* ThSrNa2O4 (space group P2/m): DFT (r2SCAN) density-of-states mass of conduction electrons 0.49 m_0, electron effective density of states (Nc) at 300 K 8.6e+18 per cm³, energy separation between the two lowest conduction bands 0.78 eV, hole effective mass m_h* 3.4 m_0, density-of-states mass m_d* for holes 4.2 m_0, effective density of states for holes at T = 300 K 2.2e+20 per cm³
* KVO2(IO3)2 (space group P21/c): DFT (r2SCAN) density-of-states mass of conduction electrons 6.0 m_0, electron effective density of states (Nc) at 300 K 3.7e+20 per cm³, energy separation between the two lowest conduction bands 0.00 eV, hole effective mass m_h* 23 m_0, density-of-states mass m_d* for holes 21 m_0, effective density of states for holes at T = 300 K 2.4e+21 per cm³
* Ag5AuF6 (space group C2/m): DFT (r2SCAN) density-of-states mass of conduction electrons 1.3 m_0, electron effective density of states (Nc) at 300 K 3.9e+19 per cm³, energy separation between the two lowest conduction bands 2.47 eV, hole effective mass m_h* 1.9 m_0, density-of-states mass m_d* for holes 3.7 m_0, effective density of states for holes at T = 300 K 1.8e+20 per cm³
* SnMgF6 (space group Fm-3m): DFT (r2SCAN) density-of-states mass of conduction electrons 0.63 m_0, electron effective density of states (Nc) at 300 K 1.3e+19 per cm³, energy separation between the two lowest conduction bands 4.64 eV, hole effective mass m_h* 3.7 m_0, density-of-states mass m_d* for holes 16 m_0, effective density of states for holes at T = 300 K 1.7e+21 per cm³